First-principles data

## [12̄10] symmetric tilt grain boundary with boundary plane (202̄1) in hcp Hf
r2SCAN results
remark: this method missed its lab check
interfacial excess volume per unit area: -0.01 Å